formula; system; functional; remark; result
(NH2 + H)/AlN(10-10) at full coverage (one NH2 atop each surface Al, one H atop each surface N); "band of the C-H stretch of CH3 bonded to N (the highest in wavenumber of 3 such; one mode per cell) at the reacting site after the step N-H* + Hf(NEtMe)4 → N-Hf(NEtMe)3* + HNEtMe, 0.9 nm² cell"; rev-vdW-DF2; the product may have lower forms; average length of the stretching bonds 1.096 Å
otherwise H-covered Si(110); "band of the Si-Cl stretch of Cl bonded to Si (mixed with the motion of the slab's own bonds; one mode per cell) at the reacting site after the step SiH3Cl(g) → SiH3* + Cl* (at two bonded surface atoms (bare Si and bare Si)), 1.3 nm² cell"; rev-vdW-DF2; the product may have lower forms; average length of the stretching bonds 2.110 Å
low-cristobalite SiO2(101) (single-silanol coverage: 4.9 nm⁻²); band of the O-H stretch of OH bonded to Si (2 modes per cell) at the reacting site before the step O-H* + Hf(MeCp)2Me(OMe) → O-Hf(MeCp)2(OMe)* + CH4, 1.6 nm² cell; r2SCAN+rVV10; -; "average length of the stretching bonds 0.964 Å; Cartesian force constant of the bonded pair projected onto the bond axis 48.9 eV/Å²"
Si0.25Ge0.75(001) slab with 2×1 reconstruction and H passivation of the remaining surface sites; "band of the Si-Ge stretch of GeH3 bonded to Si (mixed with the motion of the slab's own bonds; 2 modes per cell) at the reacting site after the step Ge2H6(g) → GeH3* + GeH3* (at the two atoms of one dimer (bare Si and bare Si)), 2.5 nm² cell"; r2SCAN+rVV10; the product may have lower forms; "average length of the stretching bonds 2.372 Å; Cartesian force constant of the bonded pair projected onto the bond axis 8.6 eV/Å²; contribution of the assigned motion to the band 53 %"
OH-terminated monoclinic HfO2(001) (7.6 bridging OH nm⁻²); "band of the antisymmetric Hf-O stretch of O bonded to three Hf (mixed with the bend of OH bonded to three Hf; skeletal bend at Hf bonded to six O; the highest in wavenumber of 3 such; one mode per cell) at the reacting site after the step O-H* + HfCl4 → O-HfCl3* + HCl, 1.1 nm² cell"; DFT-PBEsol; the product may have lower forms; average length of the stretching bonds 2.097 Å
β-Si3N4(0001) with 6.0 NH2 and 6.0 NH per nm²; band of the antisymmetric Si-N stretch of N bonded to Hf and two Si (one mode per cell) at the reacting site before the step N-HfCl3* + NH3 → N-HfCl2(NH2)* + HCl (earlier: HfCl4 binds at N-H and loses Cl as HCl), 1.5 nm² cell; DFT-PBEsol; -; average length of the stretching bonds 1.708 Å
Ge(100)-(2×1) with the dangling bond of each dimer atom saturated by H; "band of the antisymmetric N-C stretch of CH3 bonded to N (mixed with the skeletal bend at Hf bonded to Ge and three N; rock of CH3 bonded to N; 3 modes per cell) at the reacting site after the step Ge-H* + Hf(NMe2)4 → Ge-Hf(NMe2)3* + HNMe2, 1.3 nm² cell"; DFT-PBEsol; the product may have lower forms; average length of the stretching bonds 1.444 Å
clean Ru(0001); band of the symmetric N-H stretch of NH2 bonded to N and Ru (one mode per cell) at the reacting site after the step N2H4 → NHNH2* + H* (N2H4 dissociates at a bond to H), 1.0 nm² cell; r2SCAN+rVV10; the product may have lower forms; "average length of the stretching bonds 1.021 Å; Cartesian force constant of the bonded pair projected onto the bond axis 38.3 eV/Å²"
Si0.5Ge0.5(100)-(2×1), with one H on each dimer atom; "band of the symmetric Hf-N stretch of N bonded to two C and Hf (mixed with the rock of CH3 bonded to N; one mode per cell) at the reacting site after the step Si-H* + Hf(NMe2)4 → Si-Hf(NMe2)3* + HNMe2, 1.2 nm² cell"; r2SCAN+rVV10; "one random arrangement of the alloy; the product may have lower forms"; "average length of the stretching bonds 2.010 Å; Cartesian force constant of the bonded pair projected onto the bond axis 20.0 eV/Å²; contribution of the assigned motion to the band 45 %"
clean Co(0001); "band of the C-C stretch of CH3 bonded to C (mixed with the rock of CH3 bonded to C; skeletal bend at S bonded to C and three Co; one mode per cell) at the reacting site after the step EtSH → SEt* + H* (EtSH dissociates at a bond to H), 0.8 nm² cell"; r2SCAN+rVV10; the product may have lower forms; "average length of the stretching bonds 1.511 Å; Cartesian force constant of the bonded pair projected onto the bond axis 19.2 eV/Å²; contribution of the assigned motion to the band 43 %"
hydroxylated α-Al2O3(0001), with 15.3 bridging OH per nm²; "band of the O-H stretch of OH bonded to two Al (the lower in wavenumber of 2 such; 2 modes per cell) at the reacting site before the step O-H* + HfCl4 → O-HfCl3* + HCl, 1.4 nm² cell"; r2SCAN+rVV10; -; "average length of the stretching bonds 0.961 Å; Cartesian force constant of the bonded pair projected onto the bond axis 49.2 eV/Å²"